Calculated properties

3C polytype of SiC (F-43m) in which bismuth substitutes for 0.926% of the carbon atoms (4.5×10²⁰ dopants per cm³), periodic array of neutral dopants, at the undoped r2SCAN lattice, no spin-orbit coupling
functional: r²SCAN
remark: not checked against measurements
penetration of the Fermi level into the rigid conduction band of the undoped host filled with as many electrons: 0.305 eV
DOS(E_F) of the pristine host under equivalent rigid-band electron doping: 2.3e+21 per eV per cm³

Ba-doped SrTiO3 perovskite (5 Ba replacing Sr per 8 f.u.), one quasi-random cell, stress-free, space group Cm, pseudocubic axes a ≤ b ≤ c, single domain at 0 K and fixed strain
functional: GGA-PBEsol
remark: the same calculation in r2SCAN+rVV10 missed its lab check; functionals disagree over twofold along one direction; the cell is polar, so this may be a frozen ferroelectric's response; omits the quantum motion that keeps real SrTiO3 non-polar
smallest principal static dielectric constant ε_s,min: 53.5
intermediate principal static relative permittivity: 110
largest eigenvalue of the static dielectric tensor: 112

gas-phase dissociative ionization e⁻ + GaHMeCl → GaMeCl + H⁺ + 2 e⁻
functional: ωB97M-V//ωB97X-D3(BJ)
remark: not checked against measurements
thermochemical reaction threshold ΔE(0 K): 16.76 eV

4H-CSi, Nb at the Si position, 4H polytype, charge +1, on the Si site with 4 C at 1.88 to 1.89 Å
functional: r²SCAN
remark: such values missed their lab check
C 1s binding-energy shift from the defect-free crystal in the initial-state approximation (average of 4 atoms 2.0 Å from the defect center): 0.50 eV
C 1s E_B(defective) − E_B(pristine) in the initial-state picture for an atom 3.0 Å from the defect centre: 0.69 eV

amorphous In-Ga-Zn oxide (In:Ga:Zn = 3:1:1), O atom (bonded to 3 In; 2.94 Å from the defect) at an O vacancy (charge +2; the missing O was bonded to 3 In; nearest metals In at 2.2 Å, In at 2.2 Å, In at 2.7 Å, In at 3.4 Å and In at 3.6 Å)
functional: r²SCAN
remark: not checked against measurements; a learned potential made the glass; includes a lasting rearrangement of the glass; without the cell's charged background, about 0.2 eV higher per unit of positive charge; with the core hole its sign may differ
O 1s binding energy shift in the initial-state approximation, relative to the O mean in the pristine film: -0.48 eV
initial-state O 1s core-level shift (CLS) from the same atom's binding energy in the pristine structure: 0.18 eV

N2 on the Co/Si-terminated (110) surface of CoSi2
functional: detailed balance with unit sticking on optB88-vdW//rev-vdW-DF2
remark: the same calculation in rev-vdW-DF2 missed its lab check on binding energies
common logarithm of the desorption rate coefficient k_des in s⁻¹ at 200 °C: 8.8
common logarithm of the desorption rate coefficient k_des in s⁻¹ at 300 °C: 9.9
common logarithm of the desorption rate coefficient k_des in s⁻¹ at 400 °C: 10.6

the reaction COOH* → CO2* + H* on Al-terminated Al3Ti(110)
functional: harmonic transition-state theory on r2SCAN+rVV10//rev-vdW-DF2
remark: the same calculation in rev-vdW-DF2 missed its lab check on barriers; further bonds break past the saddle
base-10 logarithm of the forward reaction rate constant in s⁻¹ at 200 °C: 7.4
base-10 logarithm of the forward reaction rate constant in s⁻¹ at 300 °C: 8.3
base-10 logarithm of the forward reaction rate constant in s⁻¹ at 400 °C: 9.0
lg(k_rev/s⁻¹) at 300 °C, site-normalised, unit coverages: 4.5

TiN(111) having a complete layer of O at the next N positions with H on one O in three, as against amorphous SiO2 with 4.1 OH/nm², initial uptake of MoCl5 after the inhibitor trimethoxy(propyl)silane (100 Pa; a full layer wherever it stays), precursor at 10 Pa
functional: transition-state theory on optB88-vdW//r2SCAN+rVV10 (no better than guessing on published processes)
remark: r2SCAN+rVV10 missed its lab check on sticking probabilities; first steps on ideal surfaces, not a film's selectivity; one patch of a glass that a learned potential made; the slab has a lower form; this approach missed its lab check on selectivity; uptake on SiO2 may be too low; uptake on oxidised TiN is rough
decimal log of the ratio of uptake rates on oxidized TiN and on SiO2 at 250 °C: 21.3
decimal log of the ratio of uptake rates on oxidized TiN and on SiO2 at 400 °C: 17.6
decimal log of the ratio of uptake rates on oxidized TiN and on SiO2 at 550 °C: 1.0

I atom transfer from adsorbed SiBr2I to the Si-terminated TaSi2(10-12) surface, leaving SiBr2*
functional: optB88-vdW//rev-vdW-DF2
remark: not checked against measurements; the surface itself rearranges
reaction energy with each species adsorbed separately: -0.39 eV

gaseous Se(NMe2)2⁻, doublet, anion of: bis(dimethylamido)selenium
functional: ωB97X-D3(BJ)
remark: the ion is at best metastable
selenium–nitrogen distance (centre to ligand): 2.060 Å
N–Se–N interatomic angle: 153 degrees

amorphous oxide with a metal composition of In:Ga:Zn = 3:2:1, H atom (neighbours Ga at 1.57 Å (which has 3 O), Zn at 1.93 Å (4 O); nearest O at 2.43 and 2.63 Å) at an O vacancy holding one H (charge 0; as H on metal; the missing O was bonded to 1 Ga and 3 Zn; nearest metals Zn at 1.7 Å, Ga at 1.8 Å, Zn at 2.0 Å, In at 3.2 Å and Ga at 3.5 Å)
functional: LAK on r2SCAN geometries
remark: not checked against measurements; a learned potential made the glass; this form is never the stable one in HSE06
isotropic hyperfine coupling a_iso(¹H): 3.5 MHz
principal ¹H hyperfine coupling constant of least magnitude: 2.4 MHz
intermediate-magnitude principal value of the ¹H hyperfine tensor: 2.6 MHz
¹H hyperfine interaction along the principal axis of strongest coupling: 5.6 MHz

amorphous SiO2 with 4.1 OH per 100 Å² of surface, reaction O-H* + Mo(PhEt)2 → O-Mo(PhEt)(PhEt·H)* (Mo(PhEt)2 = bis(ethylbenzene)molybdenum) at a full inhibitor layer of (dimethylamino)trimethylsilane (bound by SiMe3(NMe2) + H* → SiC3H9* + C2H7N; 2.8 per nm²), 1.45 nm² cell, gas at 10 Pa
functional: transition-state theory on rev-vdW-DF2//r2SCAN+rVV10
remark: not checked against measurements; a spectator ligand has slipped on or left its metal; an unconfirmed saddle; one patch of a glass that a learned potential made; the product can fall back, so it assumes a further step that takes 1 s; the slab has a lower form; with estimated vibrations
base-10 logarithm of the per-site net rate in s⁻¹ at 150 °C, assuming no competing reactions: -48.9
base-10 logarithm of the per-site net rate in s⁻¹ at 250 °C, assuming no competing reactions: -42.6
base-10 logarithm of the per-site net rate in s⁻¹ at 350 °C, assuming no competing reactions: -38.3

threefold-coordinated Ga atom with one dangling bond and three As neighbours, near the interface between Al2O3 and In0.5Ga0.5As(110), 1.1 Å into the In0.5Ga0.5As from interface 1, the upper (110) face of In0.5Ga0.5As against Al2O3
functional: r²SCAN
remark: one site in one model; one charge is only metastable; the same calculation in HSE06 failed its lab check on Si and SiC
Fermi level position above the In0.5Ga0.5As VBM where the stable charge state changes between +1 and 0: 0.73 eV
Fermi level position above the In0.5Ga0.5As VBM where the stable charge state changes between +1 and -1: 0.68 eV
Fermi level position above the In0.5Ga0.5As VBM where the stable charge state changes between 0 and -1: 0.64 eV

clean Si(001)-2×1, with one As atom in the nearest like top site that isn't bonded to the site, reaction AsH3(g) → AsH2* + H* (dissociative adsorption) at the two atoms of one dimer (bare Si and bare Si), 2.36 nm² cell
functional: rev-vdW-DF2//r2SCAN+rVV10
remark: not checked against measurements; the adsorbed state is at another site
adsorption energy before reaction (negative if bound): -0.87 eV

monoclinic HfO2, Sn at the Hf position complexed with interstitial O, charge +2
functional: r²SCAN
remark: such values missed their lab check, which had only other elements; the frozen core may make Hf's shifts 10 to 20% too large
Hf 4f E_B(defective) − E_B(pristine) in the initial-state picture for an atom 2.6 Å from the defect centre: 0.74 eV
Hf 4f E_B(defective) − E_B(pristine) in the initial-state picture for an atom 3.0 Å from the defect centre: 0.47 eV

clean TiN(100) surface after uptake of 11.2 O atoms/nm², reaction H2O(g) → O(surface) + H2(g), 0.71 nm² cell
functional: RPBE//r2SCAN+rVV10
remark: not checked against measurements; a rebuilt layer, which a real surface needn't reach; the slab may be too thin
avg. reaction energy, zero to current coverage: -0.46 eV

beta-Ga2O3 in C2/m, S at the O position, on the 4i site with 3 Ga neighbours at a mean 1.91 Å
functional: r2SCAN with HSE06 band edges
zero-phonon transition energy for electron capture by the q = +2 defect: 2.48 eV
reorganization energy for electron capture by the q = +2 defect: 2.39 eV
⟨ħω⟩ (e⁻ capture, initial q = +2): 34 meV
lower bound on the Huang–Rhys factor S for electron capture in charge state +2: 70.3
classical CC-diagram barrier to nonradiative electron trapping by a defect of charge +2: 0.00 eV

a-Al2O3 functionalized with OH at 7.2 groups/nm², C atom (bonded to 2 H, O and C) of intact adsorbed SiMe3(OEt), coverage 0.90 per nm²
functional: HSE06 ΔSCF on r2SCAN+rVV10 geometries
remark: not checked against measurements; one small patch, and a learned potential made the glass; the surface is metastable, as it has a lower form
core-level C 1s binding-energy shift (relative to C bonded to 2 H, O and C in gaseous SiMe3(OEt)): 0.34 eV

reaction NiCl* + H* → Ni* + HCl* on Ni-terminated δ-Ni2Si(100) (axes b < a < c)
functional: rev-vdW-DF2
remark: the saddle is mainly another motion than the bond's breaking
r(Ni···Cl) of the scissile bond in the transition structure: 4.49 Å
d(Cl–H) at the transition state for the incipient bond: 1.39 Å
abs(ν_imag) at the TS, rigid slab: 141 cm⁻¹
net Bader charge of the adsorbate at the transition state: -0.18 e
ΔZPE‡ (forward): -0.03 eV

wurtzite GaN, F at the N position complexed with a Ga vacancy, net spin 1 μB at charge +2 and 2 μB at charge +1
functional: HISS
remark: the spin is unsure; may be a broken-symmetry spin state
generalised configuration coordinate offset ΔQ between the +2 and +1 charge states: 1.96 amu^½ Å
largest atomic displacement between the +2 and +1 charge states: 0.17 Å

gas-phase reaction Sn(OiPr)2 → SnH(OiPr) + Me2CO
functional: PBE0-D3(BJ)
remark: not checked against measurements; the saddle lies below the separated products
one-step activation enthalpy at 298 K: 102.4 kJ/mol
one-step entropy change on activation at 298 K and 1 bar: -7 J/(mol K)

Cu in Fm-3m, Mo_Cu-O_i pair, 108-site supercell, 1.90 Å apart, sharing 3 host neighbours, O beside 3 Cu
functional: r²SCAN
shortest O-Cu interatomic distance: 1.87 Å

Lu-doped polar orthorhombic ZrO2 (Pca2₁) with Lu on 12.5% of cation sites and charge-compensating vacancies on 3.12% of O sites, stress-free, one quasi-random Zr28Lu4O62 cell, single domain, axis 1 the long one and 3 along the polarization as counted from fluorite
functional: r²SCAN
remark: not checked against measurements; uncertain, as one strain is very soft; functionals disagree widely
piezoelectric charge coefficient (d33): 0.2 pm/V

amorphous oxide with a metal composition of In:Ga:Zn = 4:2:3, O atom (bonded to 3 In; 3.98 Å from the defect) at an O vacancy (charge +2; the missing O was bonded to 1 In, 1 Ga and 2 Zn; nearest metals Zn at 2.3 Å, Zn at 2.3 Å, Ga at 2.9 Å, Ga at 3.2 Å and In at 3.7 Å)
functional: r²SCAN
remark: such values missed their lab check; a learned potential made the glass; includes a lasting rearrangement of the glass
¹⁷O quadrupolar coupling constant C_Q: 5.91 MHz
electric-field-gradient (EFG) asymmetry η: 0.16

amorphous ternary oxide containing gallium and zinc in a mole ratio of 1 to 5, O atom (neighbours Zn at 1.91 Å (which has 3 O), Zn at 1.98 Å (4 O), Zn at 1.99 Å (4 O), Zn at 2.05 Å (4 O); 2.8 Å from the defect) at an O vacancy (charge +1; the missing O was bonded to 1 Ga and 2 Zn; nearest metals Ga at 1.7 Å, Zn at 1.9 Å, Zn at 2.0 Å, Ga at 3.1 Å and Zn at 3.2 Å)
functional: r²SCAN
remark: not checked against measurements; a learned potential made the glass; this form is never the stable one in HSE06
¹⁷O isotropic hfcc: -31.2 MHz
¹⁷O hyperfine coupling A_xx (smallest-magnitude principal value): -19.8 MHz
principal value of A(¹⁷O) with the second-largest magnitude: -19.9 MHz
¹⁷O hyperfine tensor eigenvalue of greatest magnitude: -53.9 MHz

amorphous ternary oxide containing indium and gallium in a mole ratio of 1 to 1, O atom (bonded to 2 In and 1 Ga; 3.11 Å from the defect) at an O vacancy holding one H (charge -1; as H on metal; the missing O was bonded to 2 In and 1 Ga; nearest metals Ga at 1.7 Å, In at 2.3 Å, In at 2.4 Å, Ga at 3.1 Å and In at 3.2 Å)
functional: r²SCAN
remark: not checked against measurements; a learned potential made the glass; metals trap two of the electrons, and in HSE06 such forms are almost never as stable as charge +1; without the cell's charged background, about 0.2 eV higher per unit of positive charge; with the core hole its sign may differ
O 1s binding energy shift in the initial-state approximation, relative to the O mean in the pristine film: 0.01 eV
initial-state O 1s core-level shift (CLS) from the same atom's binding energy in the pristine structure: 0.04 eV

the gas-phase ion-pair formation e⁻ + ZnCl(NMe2) → Zn(NMe2)⁺ + Cl⁻ + e⁻
functional: ωB97M-V//ωB97X-D3(BJ)
remark: not checked against measurements
thermochemical reaction threshold ΔE(0 K): 8.30 eV

gaseous RuO, name: ruthenium monoxide
functional: ωB97M-V//ωB97X-D3(BJ)
proportion of Ru 5s character in the extra electron's orbital in the optimised anion structure: 80 %
proportion of Ru 4d character in the extra electron's orbital in the optimised anion structure: 11 %
excess-electron orbital weight outside the occupied free-atom shells (relaxed anion): 6 %
root-mean-square radius of the excess electron's orbital at the optimized anion geometry: 2.2 Å

amorphous In-Ga-Zn oxide (In:Ga:Zn = 1:2:1), In atom (bonded to 6 O at 2.06 to 2.50 Å), defect-free, quenched sample 4
functional: r²SCAN
remark: such values missed their lab check, which had only other elements; a learned potential made the glass
C_Q(¹¹⁵In): 227 MHz
electric-field-gradient (EFG) asymmetry η: 0.85

Cl⁻ production by DEA to gas-phase GaFCl with GaF as the neutral fragment
functional: B2GP-PLYP-D3(BJ)//ωB97X-D3(BJ)
remark: not checked against measurements
thermochemical reaction threshold ΔE(0 K): -1.66 eV

Ir in place of one Mo atom 1.1 Å below the Si-terminated tetragonal MoSi2(112) surface
functional: RPBE on rescaled rev-vdW-DF2 geometries
remark: the same calculation in rev-vdW-DF2 missed its lab check on pure metals
ΔE_sub (Ir from Ir(s), Mo to Mo(s)): -0.20 eV
solute segregation energy (zero at the corresponding site 5.0 Å deep, negative where this site is more stable): -0.63 eV

Y-doped polar orthorhombic HfO2 (Pca2₁) with Y on 6.25% of cation sites and charge-compensating vacancies on 1.56% of O sites, (001) film at +2% biaxial strain, one quasi-random Hf30Y2O63 cell
functional: LDA
remark: not checked against measurements
cell length a: 5.298 Å
b lattice parameter: 5.092 Å
cell parameter c: 4.961 Å